LDA gives Re substituting for Mg in Mg2C3 [Pnnm] (12.5% Re) (remark: doubtful) a net spin moment of the cell of 0.052 μB and a largest spin moment on one atom of 0.023 μB.
PBEsol gives Y$_\text{Ti}$ in LT-PtTiGe (1 in 8) (remark: doubtful) a net spin moment of the cell of 0.341 μB and a largest spin moment on one atom of 0.032 μB.
SCAN predicts that I$_\text{Te}$ in Al$_2$Se$_2$Te [I4$_1$md] (1 in 8) has a net spin moment of the cell of 1 μB and a largest spin moment on one atom of 0.110 μB.
AK13 gives Ge substituting for In (site 3 of 4) in In4TeS3 [Pm] (6.25% Ge) a net spin moment of the cell of 0.991 μB and a largest spin moment on one atom of 0.304 μB.
PBEsol predicts that Hg$_\text{Al}$ (6-fold site) in mullite-type Al$_4$Bi$_2$O$_9$ (1 in 8) (remark: doubtful) has a net spin moment of the cell of 0.500 μB and a largest spin moment on one atom of 0.126 μB.
AK13 gives V$_\text{Ga}^{0}$ in AlGa$_2$BN$_4$ [P-42m] (32-atom cell) a net spin moment of the cell of 3 μB and a largest spin moment on one atom of 0.495 μB.
PBEsol0 predicts that H$_\text{i}^{0}$ in lithium peroxide [P4$_2$/mnm] (32-atom cell) (remark: doubtful) has a net spin moment of the cell of 1 μB.
PBEsol gives a neutral Ca vacancy in Rb2CaMgSb2 [P-4m2] (24-atom cell) (remark: doubtful: the moment doesn't fit the electron count, so bands are partly filled on this k-mesh) a net spin moment of the cell of 1.038 μB and a largest spin moment on one atom of 0.134 μB.
rVV10 predicts that V$_\text{Br}^{0}$ in CoTeBr [Cm] (36-atom cell) (remark: doubtful: it relaxed to a cell whose proportions differ from the given one's by over 8%) has a net spin moment of the cell of 1 μB and a largest spin moment on one atom of 0.335 μB.
LDA gives a neutral H interstitial in In3GaAs4 [R3m] (48-atom cell) (remark: doubtful) a net spin moment of the cell of 0.362 μB and a largest spin moment on one atom of 0.102 μB.
r2SCAN predicts that Li$_\text{Ni}$ in wolframite-type nickel molybdate (12.5% Li) (remark: not the ground state) has a net spin moment of the cell of 13.02 μB and a largest spin moment on one atom of 1.583 μB.
r2SCAN gives Zn$_\text{Ga}$ in GaScSr$_2$O$_5$ [Cm] (1 in 4) (remark: doubtful: the moment doesn't fit the electron count, so bands are partly filled on this k-mesh) a net spin moment of the cell of 0.776 μB and a largest spin moment on one atom of 0.136 μB.